zinc-blende carborundum, Al–Al complex (Al_Si–Al_Si), ground-state configuration in each charge state | DD-r2SCAN (remark: the pair may not be bound; not checked against measurements) | ε(−/2−) − Ev 1.04 eV | pressure coefficient of the energy separation from the VBM up to the (-1/-2) level 3 meV/GPa | pressure coefficient of the (-1/-2) transition level relative to the conduction band, as depth below the CBM -5 meV/GPa
zinc-blende GaSb (space group F-43m), vacancy of Sb, net spin 0 μB at charge +1 and 1 μB at charge 0 | HSE06 (remark: one charge is never the lowest (negative U)) | ε(+/0) − Ev 0.47 eV | Ec − ε(+/0) 0.30 eV
β-Si3N4 (space group P63/m), B on Si's site next to C on N's site, on the N site with 3 Si neighbours at a mean 1.73 Å, net spin 0 μB at charge 0 and 1 μB at charge -1 | HSE06 | ε(0/−) − Ev 1.68 eV | Ec − ε(0/−) 4.09 eV
atomic chlorine adsorbed on suspended monolayer 2H-MoS2 subjected to 4% equibiaxial tension | r2SCAN+rVV10 (remark: such values missed their lab check) | ε(+/0) − Ev 0.12 eV | Ec − ε(+/0) 0.76 eV | absolute (+1/0) transition level (vacuum level = 0) -5.78 eV | ε(0/−) − Ev 0.87 eV | Ec − ε(0/−) 0.01 eV | absolute (0/-1) transition level (vacuum level = 0) -5.03 eV
ZrSiO4 (space group I41/amd), Sb on Si's site | G0W0 from r2SCAN + r2SCAN relaxation energies (remark: a charge may not be stable; the host's gap may be too narrow; not converged with the cell's size; not checked against measurements) | ε(+/0) − Ev 4.08 eV | ε(0/−) − Ev 4.01 eV
alpha-aluminium oxide, C substituting for O, μ_tot(q = +3) = 1 μB, μ_tot(q = +2) = 0 μB | DD-r2SCAN (remark: it has rearranged away from the named sites) | ε(3+/2+) − Ev 3.48 eV | Ec − ε(3+/2+) 6.67 eV
baddeleyite-type hafnium dioxide, Ta–Al complex (Ta_Hf–Al_Hf), ground-state configuration in each charge state | HSE06 (remark: its two charges lie on unlike sites or axes; not checked against measurements) | ε(0/−) − Ev 4.86 eV | pressure coefficient of the energy separation from the VBM up to the (0/-1) level 15 meV/GPa | pressure coefficient of the (0/-1) transition level relative to the conduction band, as depth below the CBM -14 meV/GPa
ordered In0.25Al0.75As (space group P-43m), Ti interstitial, atomically ordered alloy | HSE06 (remark: a lower state may be missing; less sure for a partly filled d or f shell; a charge may not be stable; this method missed its lab check) | ε(3+/2+) − Ev 0.04 eV | Ec − ε(3+/2+) 2.11 eV
ordered AlSb0.125As0.875 (space group F-43m), Nb substituting for Al, ordered alloy, 16e site, 4 As neighbours at a mean 2.48 Å | HSE06 (remark: less sure for a partly filled d or f shell) | ε(+/0) − Ev 0.37 eV | Ec − ε(+/0) 1.29 eV
cubic diamond (carbon), substitutional Rh dopant, μ_tot(q = 0) = 1 μB, μ_tot(q = -1) = 0 μB | r2SCAN (remark: the spin is unsure; this method missed its lab check) | ε(0/−) − Ev 3.77 eV | Ec − ε(0/−) 0.59 eV
P on Cl's site in free-standing monolayer BiOCl | HSE06 (remark: a shallow level, mostly set by the cell's size; depends on the cell's size; one charge is never the lowest in HSE06 (negative U); such values missed their lab check) | ε(2+/+) − Ev 3.39 eV | Ec − ε(2+/+) 0.38 eV | absolute (+2/+1) transition level (vacuum level = 0) -4.79 eV
added Zn atom in a-Si:H (H content 10 at.%), cell average, taking the minimum-energy configuration from each cell | r2SCAN (remark: not checked against measurements; a learned potential made the glass; charge or spin leaves the guest in some cells; a charge between them is left out, as it didn't stay on the guest) | ε(2+/0) − Ev 0.14 eV
ordered Mg0.25Zn0.75Se (space group P-43m), N substituting for Se, atomically ordered alloy | DD-RSH-CAM (remark: a charge may not be stable; a lower state may be missing; this method missed its lab check) | ε(2+/+) − Ev 0.14 eV | Ec − ε(2+/+) 3.23 eV
Ni atom inserted into amorphous Y2O3, cell average, taking the minimum-energy configuration from each cell | DD-PBE0 on r2SCAN geometries (remark: not checked against measurements; a learned potential made the glass) | ε(3+/2+) − Ev 1.07 eV | ε(2+/+) − Ev 2.97 eV
α-quartz SiO2 (space group P3221), C on Si's site next to interstitial K, in its lowest form at each charge | HSE06 (remark: not checked against measurements) | ε(+/0) − Ev 5.09 eV
hafnium(IV) silicate (space group I41/amd), Au substituting for Si | DD-RSH-CAM (remark: spin-orbit coupling matters here, and is left out; less sure for a partly filled d or f shell) | ε(2−/3−) − Ev 5.40 eV | Ec − ε(2−/3−) 3.49 eV
hexagonal lanthanum(III) oxide, O self-interstitial, spin-polarized, total moment 0 μB at charge state +2 and 1 μB at charge state +1, not the lowest-energy structure but a metastable one at charge state +1 | HSE06 (remark: one charge is never the lowest (negative U)) | ε(2+/+) − Ev 1.32 eV | Ec − ε(2+/+) 3.92 eV
Cl on N's site beside Cl on N's site in free-standing monolayer h-BN | rev-vdW-DF2 (remark: such values missed their lab check) | ε(+/0) − Ev -0.73 eV | absolute (+1/0) transition level (vacuum level = 0) -6.71 eV
rutile TiO2 (space group P42/mnm), Pd on Ti's site, net spin 2 μB at charge +2 and 1 μB at charge +1 | HSE06 (remark: the same atoms are lower as another defect; depends on the cell's size; the host itself traps this carrier about as well) | ε(2+/+) − Ev 0.35 eV | Ec − ε(2+/+) 3.07 eV
arsenic(III) selenide (space group C2/m), Pt interstitial | r2SCAN+rVV10 with HSE06 band edges (remark: a lower state may be missing; spin-orbit coupling matters here, and is left out; less sure for a partly filled d or f shell; a charge may not be stable; this method missed its lab check) | ε(4+/2+) − Ev 0.01 eV | Ec − ε(4+/2+) 1.05 eV
rhombohedral barium titanium oxide, Ir substituting for Ba | DD-RSH-CAM (remark: spin-orbit coupling matters here, and is left out; less sure for a partly filled d or f shell; a charge may not be stable) | ε(+/0) − Ev 3.26 eV | Ec − ε(+/0) 1.94 eV | ε(0/−) − Ev 3.41 eV | Ec − ε(0/−) 1.78 eV
cubic zinc(II) sulfide, Cu substituting for Zn | DD-RSH-CAM (remark: less sure for a partly filled d or f shell; this method missed its lab check) | ε(0/−) − Ev 2.31 eV | Ec − ε(0/−) 1.79 eV; vs measured: ZnS (zinc blende, F-43m): defect level above the valence band = 1.2 eV (for Cu, acceptor)
wurtzite GaN (space group P63mc), Ca on Ga's site next to Fe on Ga's site, in its lowest form at each charge | DD-r2SCAN (remark: not checked against measurements) | ε(+/0) − Ev 0.34 eV | pressure coefficient of the energy separation from the VBM up to the (+1/0) level -4 meV/GPa | pressure coefficient of the (+1/0) transition level relative to the conduction band, as depth below the CBM 42 meV/GPa
zinc-blende aluminum monophosphide, Pt substituting for Al | G0W0 from r2SCAN + r2SCAN relaxation energies (remark: spin-orbit coupling matters here, and is left out; less sure for a partly filled d or f shell; a charge may not be stable; not converged with the cell's size; not checked against measurements) | ε(2+/+) − Ev 0.35 eV
an extra Ag atom in organosilicate glass (SiCOH) with CH2 as a quarter of its bridges, mean over cells' lowest sites | DD-PBE0 on r2SCAN geometries (remark: not checked against measurements; the glass is a bond-switching model) | ε(+/0) − Ev 5.15 eV | ε(0/−) − Ev 5.67 eV
ordered Hf0.5Zr0.5O2 (space group Pc), vacancy–Ga complex (V_O–Ga_Hf), O position, neighbour shell 2 Hf + 1 Zr averaging 2.11 Å, spin moment 0 μB at q = -1, 1 μB at q = -2 | DD-r2SCAN | ε(−/2−) − Ev 5.50 eV | Ec − ε(−/2−) 0.83 eV
luzonite Ga0.75Al0.25As (space group P-43m), N interstitial, atomically ordered alloy | G0W0 from r2SCAN + r2SCAN relaxation energies (remark: a lower state may be missing; not converged with the cell's size; not checked against measurements) | ε(0/−) − Ev 0.84 eV
Dy2O3 (space group Ia-3), Sr on Dy's site, on the 8a site with 6 O neighbours at a mean 2.28 Å | HSE06 (remark: the host's gap may be too narrow; not checked against measurements; 4f levels left out) | ε(+/−) − Ev 0.77 eV | Ec − ε(+/−) 4.69 eV
InAl3P4 (space group P-43m), interstitial Si, an ordered alloy | HSE06 (remark: a lower state may be missing; the guest may have taken a host atom's site; the host's gap may be too narrow; this method missed its lab check) | ε(4+/2+) − Ev 0.63 eV | Ec − ε(4+/2+) 1.77 eV | ε(2+/0) − Ev 1.25 eV | Ec − ε(2+/0) 1.16 eV
YAl3N4 (space group Cm), Ba on Y's site, an ordered alloy | HSE06 (remark: the host's gap may be too narrow; not checked against measurements) | ε(+/0) − Ev 0.93 eV | Ec − ε(+/0) 2.80 eV | ε(0/−) − Ev 1.37 eV | Ec − ε(0/−) 2.36 eV
Ag on Mo's site in free-standing monolayer 2H-MoSe2 | HSE06 (remark: the defect holds the carrier little better than the perfect sheet does; such values missed their lab check) | ε(−/2−) − Ev 2.17 eV | Ec − ε(−/2−) -0.19 eV | absolute (-1/-2) transition level (vacuum level = 0) -3.56 eV
3C-gallium monophosphide, Si–N complex (Si_Ga–N_P), ground-state configuration in each charge state | r2SCAN (remark: not checked against measurements) | ε(0/−) − Ev 1.59 eV | pressure coefficient of the energy separation from the VBM up to the (0/-1) level 27 meV/GPa | pressure coefficient of the (0/-1) transition level relative to the conduction band, as depth below the CBM -46 meV/GPa